Simulation summary

An O atom (bonded to 2 In and 1 Ga at 1.84 to 2.17 Å) in amorphous 2:1:3 indium-gallium-zinc oxide (defect-free, quenched sample 6) was studied in HSE06 on r2SCAN geometries (remark: such values missed their lab check; a learned potential made the glass), where its NQCC C_Q for ¹⁷O equals 4.71 MHz.
The recoil ejection of Br from the surface of clean amorphous HfO<sub>2</sub> after replacing O with 2 Br at 0.8 nm⁻² (kick along the outward normal to the Br atom, which has 2 Br-Hf bonds to the surface and lies 0.40 Å below the highest atom, 1.19 nm² cell at 0 K, one trajectory after a recoil of 6.696 eV) was studied in r2SCAN molecular dynamics (remark: the fragment may still share charge with the slab where its flight was stopped; a learned potential made the glass), where its normal kinetic energy of the Br atom at 14.34 fs equals 6.05 eV, its normal kinetic energy of the Br atom at 26.45 fs equals 5.21 eV, its normal kinetic energy of the Br atom at 42.26 fs equals 4.26 eV, its normal kinetic energy of the Br atom at 59.65 fs equals 3.47 eV, its normal kinetic energy of the Br atom at 77.65 fs equals 2.86 eV and its normal kinetic energy of the Br atom at 95.65 fs equals 2.41 eV.
Within DD-PBE0 on HSE06 geometries, Y on Hf's site next to interstitial H in HfZrO4 [Pc] (polar orthorhombic phase, Hf and Zr in alternate (001) planes, charge -1, spin 1/2, about C1 symmetry, nucleus: O with 1 H at 1.02 Å, 1 Hf at 2.11 Å, 1 Zr at 2.24 Å and 1 Y at 2.38 Å, 3.44 Å from the atom with the most spin) (remark: this charge is never the stable one) is found to have a ¹⁷O isotropic hyperfine coupling constant of -85.9 MHz, a ¹⁷O anisotropic HFCC A<sub>aniso</sub> (A∥ = A<sub>iso</sub> + 2A_aniso) of -11.4 MHz, an e²qQ/h for ¹⁷O of -6.20 MHz and a site spin magnetisation (Voronoi-cell integration) of 0.071 electrons.
Within HSE06 ΔSCF on r2SCAN geometries, a complex of Ge incorporated on the Si sublattice and O incorporated on the C sublattice (Ge<sub>Si</sub>–O<sub>C</sub>) in 4H-SiC (4H polytype, charge +2, on the C site with 4 Si at 1.88 to 1.90 Å and the Si site with 4 C at 1.89 to 1.90 Å, atom: O with 3 Si at 1.94 Å and 1 Ge at 2.24 Å, part of the defect) (remark: such values missed their lab check) is found to have an O 1s core-level shift with respect to O_C in the +2 charge state of -0.14 eV.
Within rev-vdW-DF2, an ordered monolayer of the carboxylic acid C7H6O2 (R-COOH → RCOO* + ½ H2, R = phenyl) on bare WC(0001), ending in W (4.55 molecules per nm², 2 per cell) is found to have a number of adsorbate–surface bonds averaged over the molecules of 2 per molecule and an average distance from the adsorbate's O to the surface W atoms it is bonded to of 2.10 Å.
The etch step (*N)2(*NH)SiF + Cl(g) → (*N)2SiClF + *NH• (Cl• breaking the Si-N back bond (to *NH), from the Si side) on β-Si<sub>3</sub>N<sub>4</sub>(0001) with F and NH coverages of 6.0 and 6.0 nm⁻², respectively (1.50 nm² cell) was studied in rev-vdW-DF2//r2SCAN+rVV10 (remark: r2SCAN+rVV10 missed its lab check on barriers; a higher saddle may lie on the way; a lower path may exist; any barrier to the etchant's arrival is left out; semilocal DFT tends to lower or remove radicals' barriers; the gas has taken charge in one state, which semilocal DFT tends to put too low; the saddle covers only a later part of the step; the saddle may be that of another motion), where its energy barrier from the adsorbed state equals 4.21 eV and its effective activation energy E<sub>a</sub>,eff (largest uphill climb from any state to a later one) equals 4.21 eV.
Within TASK on r2SCAN+rVV10 geometries, (001)-oriented polar orthorhombic Hf<sub>0.5</sub>Zr<sub>0.5</sub>O<sub>2</sub> (space group Pca2_1) between short-circuited titanium-terminated TiN(111) electrodes (8 cation planes thick, ordered alloy, rock-salt TiN strained to fit the film, abrupt single-domain model, polarization counted from cubic fluorite) (remark: the same calculation in r2SCAN+rVV10 missed its lab check; includes any change in the interface's bonding) is found to have a change in electron Schottky barrier height on polarization reversal (P away from minus toward the electrode) of 0.64 eV.
one S atom on free-standing graphene with a 21.8° tilt boundary of pentagons and heptagons was studied in transition-state theory on rev-vdW-DF2 on r2SCAN+rVV10 geometries (remark: not checked against measurements; bonds of the sheet break open; a lower site may be missing; the atom probably desorbs more easily than it passes; rough, by a factor of ten or more; no tunnelling), where its log10 k (k in s⁻¹) for crossing the sheet's penetration barrier at 25 °C, starting from the landing site equals -72.4 and its log10 k (k in s⁻¹) for crossing the sheet's penetration barrier at 400 °C, starting from the landing site equals -25.3.
A complex of a Zn vacancy and the H interstitial (V<sub>Zn</sub>–H<sub>i</sub>) in ZnO (net spin 1 μB at charge 0 and 0 μB at charge -1) was studied in HISS (remark: such values missed their lab check), where its lattice relaxation energy in charge state 0, starting from the relaxed structure of charge state -1 equals 0.93 eV, its S<sub>HR</sub> in charge state 0, from the geometry of charge state -1 equals 31, its 1D effective phonon energy ħΩ, charge 0, 0/-1 CCD equals 26 meV, its lattice relaxation energy in charge state -1, starting from the relaxed structure of charge state 0 equals 1.10 eV, its S<sub>HR</sub> in charge state -1, from the geometry of charge state 0 equals 32 and its 1D effective phonon energy ħΩ, charge -1, 0/-1 CCD equals 31 meV.
perovskite-type SrTiO<sub>3</sub> in which sodium replaces 1 of the strontium atoms and niobium replaces 1 of the titanium atoms in 8 formula units (one quasi-random cell, stress-free, space group Cm, pseudocubic axes a ≤ b ≤ c) was studied in r2SCAN+rVV10 (remark: not checked against measurements), where its length of lattice vector a equals 3.900 Å, its b-axis lattice constant equals 3.906 Å, its c lattice parameter equals 3.906 Å, its cell volume divided by the number of formula units equals 59.50 Å^3, its average bond angle at the anions bridging octahedra equals 169.9 degrees and its maximum deviation from 90° of the angles between lattice vectors equals 0.1 degrees.
A complex of Ge incorporated on the Al sublattice and O incorporated on the N sublattice (Ge<sub>Al</sub>–O<sub>N</sub>) in AlN (charge +1, spin 1/2, about Cs symmetry, nucleus: O with 3 Al at 1.83 to 1.84 Å, part of the defect, 2.48 Å from the atom with the most spin) was studied in PBEsol on HSE06 geometries (remark: this charge is never the stable one), where its ¹⁷O isotropic hyperfine coupling constant equals -140 MHz, its ¹⁷O anisotropic HFCC A<sub>aniso</sub> (A∥ = A<sub>iso</sub> + 2A_aniso) equals -22.3 MHz, its e²qQ/h for ¹⁷O equals 2.07 MHz and its site spin magnetisation (Voronoi-cell integration) equals 0.165 electrons.
Within rev-vdW-DF2, an atom of hydrogen bound to the silicon-terminated (111) face of NiSi<sub>2</sub> already covered with 6.9 iodine atoms per square nanometer (1.15 nm² cell) is found to have a shortest H-Si distance (adsorbate H, surface Si) of 1.50 Å.
the reactant complex of the gas-phase abstraction Co(Me-amd)2 + OH → Co(CH3NC(CH3)NCH2)(Me-amd) + H2O (triplet; Me-amd: N,N'-dimethylacetamidinate) was studied in PW6B95-D3(BJ)//ωB97X-D3(BJ) (ωB97X-V for some structures) (remark: not checked against measurements), where its relative enthalpy ΔH at 298 K (isolated reactants taken as zero) equals -181.5 kJ mol⁻¹.
the pre-reaction complex of the gas-phase ligand exchange Ni(CH<sub>2</sub>CHCH<sub>2</sub>)<sub>2</sub> + Ga(CH<sub>3</sub>)<sub>3</sub> → Ni(CH<sub>2</sub>CHCH<sub>2</sub>)(CH<sub>3</sub>) + Ga(CH<sub>2</sub>CHCH<sub>2</sub>)(CH<sub>3</sub>)<sub>2</sub> (singlet) was studied in r2SCAN-D4//ωB97X-D3(BJ) (remark: not checked against measurements), where its relative enthalpy ΔH at 298 K (isolated reactants taken as zero) equals -28.1 kJ mol⁻¹.
Within optB86b-vdW on r2SCAN geometries, Rh incorporated on the Al sublattice (Rh<sub>Al</sub>) in NbAl<sub>3</sub> [#139] (the lowest of the inequivalent sites) (remark: not checked against measurements) is found to have a dissolution energy of Rh with elemental bulk Rh and Al as reference states of 0.03 eV.
Within rev-vdW-DF2, PF<sub>3</sub>-precovered (1.8 nm⁻²), Si-terminated CoSi<sub>2</sub>(111) with adsorbed SiH<sub>3</sub>SiH<sub>2</sub>SiH<sub>2</sub> (1.12 nm² cell) is found to have a total net Bader charge summed over the adsorbate atoms of -0.07 e, an adsorption-induced work function change of -0.39 eV and a maximum harmonic vibrational wavenumber of the adsorbate of 2182 1/cm.
adsorbed cyclo[C(CH<sub>3</sub>)(SiI)CHCHCHCH] → adsorbed methylcyclopentadienyl + adsorbed SiI on HfSi(210), Si-terminated, axes b < c < a was studied in optB88-vdW//rev-vdW-DF2 (remark: not checked against measurements), where its surface reaction energy ΔE, each adsorbate in its own cell equals -0.43 eV.
The band of the S-H stretch of hydrogen-bonded SH2 bonded to Zn (one mode per cell) at the reacting site after the step S-H* + HfCl4 → S-HfCl3* + HCl on zincblende ZnS(110) surface with one H<sub>2</sub>S adsorbed per surface Zn atom and 1/3 of the molecules dissociated to SH + H (1.2 nm² cell) was studied in GGA-PBEsol (remark: not checked against measurements; the product may have lower forms; rough, from few k-points), where its infrared intensity per cell, sum of the two in-plane polarizations equals 3200 km/mol.
Within r²SCAN, interstitial F at the Σ3 (111)[1-10] symmetric tilt grain boundary in diamond-cubic Si (most stable site, charge +1, one solute atom per 1.16 nm²) (remark: no finite-size charge correction) is found to have a closest F-Si separation at the solute atom of 1.75 Å, a Q<sub>Bader</sub>(F solute) of -0.98 e and a site volume of the F solute from Voronoi tessellation of 20.5 Å^3.
Ru on Al's site in GaAl3P4 [P-43m] (an ordered alloy) was studied in HSE (remark: less sure for a partly filled d or f shell; a charge may not be stable), where its (−/2−) defect level above the top of the valence band equals 2.23 eV and its (−/2−) defect level below the bottom of the conduction band equals 0.08 eV.
Within rev-vdW-DF2, an ordered monolayer of the sulfonic acid C10H5F17O3S (R-SO3H → RSO3* + ½ H2, R = 1H,1H,2H,2H-perfluorodecyl) on bare Ru(0001) surface (2.65 molecules per nm², 1 per cell) (remark: this kind of calculation missed its lab check) is found to have a monolayer height, measured from the uncoated surface's highest atom to the molecules' highest atom with H omitted of 12.8 Å.
Within r²SCAN, V_Ga near the Al<sub>2</sub>SiO<sub>5</sub>/GaN(0001) interface (0.8 Å into the GaN from interface 1, the Ga face, (0001), of GaN against Al2SiO5, at a site bonded to 3 N + 1 O) (remark: one site in one model; a broken-symmetry spin state; the same calculation in HSE06 missed its lab check) is found to have a U_eff (q = 0) of 0.21 eV and a U_eff (q = -1) of 0.68 eV.
Within PBEsol on HSE06 geometries, Ru incorporated on the Ge sublattice (Ru<sub>Ge</sub>) in rutile GeO<sub>2</sub> [#136] (charge 0, spin 1, about D2h symmetry, nucleus: Ru with 6 O at 1.95 Å, part of the defect and with the most spin) (remark: transition-metal guests' couplings missed their lab check; the orbital term is left out, and may be large) is found to have a ¹⁰¹Ru isotropic hyperfine constant of 51.4 MHz and an axial HFC constant b for Ru-101 (A<sub>parallel</sub> = a + 2b) of -17.0 MHz.
Zn incorporated on the Y sublattice (Zn<sub>Y</sub>) in cubic Y<sub>2</sub>O<sub>3</sub> [#206] (on the Y site with 6 O neighbours at a mean 2.28 Å, net spin 3 μB at charge +2 and 2 μB at charge +1, in a metastable form at charge +1) was studied in DD-r2SCAN (remark: the same atoms are lower as another defect; the spin is unsure; the host itself traps this carrier about as well), where its (2+/+) defect level above the top of the valence band equals 1.24 eV and its (2+/+) defect level below the bottom of the conduction band equals 5.57 eV.
an isolated Si adatom on Ir(100) was studied in transition-state theory on r2SCAN+rVV10 (remark: this method missed its lab check on barriers), where its per-path rate constant for hopping in the lowest-barrier direction at 25 °C equals 3.7e-10 s⁻¹, its per-path rate constant for hopping in the lowest-barrier direction at 100 °C equals 1.1e-05 s⁻¹, its per-path rate constant for hopping in the lowest-barrier direction at 250 °C equals 1.5 s⁻¹ and its per-path rate constant for hopping in the lowest-barrier direction at 400 °C equals 1100 s⁻¹.
InN (P63mc) with Se on 1.39% of the N sites (4.5×10²⁰ cm⁻³) (periodic array of neutral dopants, at the undoped r2SCAN lattice, no spin-orbit coupling) was studied in LAK on r2SCAN geometries (remark: the same calculation in HSE06 missed its lab check), where its computed doping-induced band gap change between the host-like band edges equals 0.016 eV.
an N vacancy with added O near the SiO<sub>2</sub>/Si<sub>3</sub>N<sub>4</sub> interface (1.8 Å into the amorphous Si3N4 from interface 1) was studied in HISS (remark: one site in one model; the defect moves or rebonds away from this site; not checked against measurements), where its binding energy E<sub>b</sub> referenced to an isolated O atom, positive for a bound state, with the defect charge unchanged at +1 equals 7.88 eV, its binding energy E<sub>b</sub> referenced to an isolated O atom, positive for a bound state, with the defect charge unchanged at 0 equals 7.70 eV, its O binding energy with E<sub>F</sub> at the valence band edge of a-Si<sub>3</sub>N<sub>4</sub> (free-atom reference, positive = bound) equals 7.88 eV and its energy released on binding a free O atom, with the Fermi level at mid-gap of amorphous Si<sub>3</sub>N<sub>4</sub> equals 7.88 eV.
Within DD-r2SCAN, F on O's site next to interstitial F in InGaZnO4 [P2/m] (with its cations ordered, on the O site with 2 Ga + 2 Zn neighbours at a mean 1.99 Å, net spin 2 μB at charge +2 and 1 μB at charge +1, in a metastable form at charge +1) (remark: such values missed their lab check) is found to have a vertical luminescence energy for conduction-band electron capture, initial defect charge +2 of 1.98 eV and an E<sub>opt</sub> (vertical), hole photoionization to the valence band from charge +2 of 2.10 eV.
Within r2SCAN on HSE06 geometries, Cl on O's site next to Nb on Zr's site in monoclinic ZrO2 [P21/c] (charge +1, spin 1/2, on the O site with 3 Zr at a mean 2.09 Å, about C1 symmetry, nucleus: Nb with 6 O at 2.03 to 2.20 Å and 1 Cl at 2.37 Å, part of the defect and with the most spin) (remark: transition-metal guests' couplings missed their lab check; much of the isotropic part may be the PAW potential's error; the PAW potential put a test molecule's isotropic part far off; the orbital term is left out, and may be large; in a test radical the isotropic part was over 25% off the all-electron value) is found to have an isotropic part of the ⁹³Nb hyperfine tensor of -264 MHz.
Within RPBE on r2SCAN+rVV10 geometries, one Re atom on free-standing monolayer h-BN with a 21.8° tilt boundary of pentagons and heptagons, with N-N bonds (remark: the same calculation in r2SCAN+rVV10 missed its lab check) is found to have an E<sub>b</sub> at the lowest-energy site, relative to the free atom (positive = bound) of 1.91 eV and a relative energy of the deepest site (zero: adatom on pristine sheet) of -2.08 eV.
Os incorporated on the N sublattice (Os<sub>N</sub>) in Ta<sub>2</sub>N [#162] (the lowest of the inequivalent sites) was studied in r²SCAN (remark: not checked against measurements), where its solution energy of Os relative to bulk Os and N<sub>2</sub> equals 8.12 eV.
Within PBEsol + Landauer transport, boron at the Σ11 [1-10](332) symmetrical tilt grain boundary in body-centered cubic tungsten (interstitial, 4.25 solute atoms per nm²) (remark: the same calculation in r2SCAN missed its lab check on pure metals' clean boundaries; the functionals differ widely on the added resistance; may not be converged) is found to have a segregation-induced change in GB specific resistance of 0.11 fΩ m², an ASR (area-specific resistance) of 1.65 fΩ m², a R̄ of 60.3 % and a Landauer–Büttiker conductance per unit area of 0.3664 ×10¹⁵ S/m².